DFT results

Task: estimate the mBEEF result for ZrCuPdAl (space group F-43m).
Answer: mean density of states in a window of roughly ±0.2 eV centred on EF 0.384 states/eV per atom and avg. Fermi velocity vF 4.712 10⁵ m/s

Q: What does r2SCAN give for BaCu2Ga (space group R-3m)?
A: The electron-phonon resistivity at 300 K is 22.3 μΩ·cm.

Task: estimate the PBEsol result for TiTaB2 (space group Amm2, No. 38) (remark: without LO-TO splitting).
Answer: highest phonon wavenumber at q = 0 (without LO–TO splitting) 708 cm⁻¹

Q: What does PBEsol give for Sr2PCl (space group R-3m, No. 166)?
A: The elastic stiffness coefficient c13 is 20.52 GPa, the elastic stiffness coefficient c33 is 45.14 GPa, the elastic stiffness coefficient c44 is 20.25 GPa, the Voigt-Reuss-Hill Poisson ratio ν_VRH is 0.244, the aggregate compressional wave velocity VP is 4.225 km/s and the transverse elastic wave velocity in the polycrystal is 2.459 km/s.

Task: estimate the r2SCAN result for Ca6ZrSe2S6 (space group Fm-3m, No. 225).
Answer: lowest optical-branch frequency at the BZ center (negative for an imaginary mode) 98.12 cm⁻¹

Task: estimate the PBEsol result for BaMn2PAs (space group I4mm).
Answer: calculated energy band gap 0.00 eV

Task: estimate the r2SCAN result for In3BiSb4O12 (space group P1, No. 1).
Answer: electron effective mass 1.29 m0

Task: estimate the PBEsol result for CsNa2LaCl6 (space group R3) (remark: doubtful).
Answer: reciprocal of the direction-averaged inverse hole effective mass 2.735 m0

Task: estimate the PBEsol result for YScInN3 (space group P3m1) (-1.5% biaxial strain in the (10-10) plane).
Answer: cell volume per atom 12.4 Å³ per atom

Task: estimate the PBEsol result for SnCd4Se5 (space group I-4, No. 82) (biaxially strained by +1% in the (001) plane).
Answer: lowest optical-branch frequency at the BZ center (negative for an imaginary mode) 37.19 cm⁻¹, direction-averaged optical dielectric constant 8.329 and mean long-wavelength refractive index 2.886

Task: estimate the r2SCAN result for LT-TiPtGe (biaxially strained by +3% in the (110) plane).
Answer: density 9.632 g/cm^3, average distance from each atom to its closest neighbor 2.582 Å, d_min(Ge–first shell) 2.584 Å, longest Ge bond length in the first coordination shell 2.629 Å and out-of-plane strain ε⊥ for the (110) orientation -2.602 %

Q: What does r2SCAN give for K4CdBi2 (space group R-3m)?
A: The electron effective mass is 0.20 m0.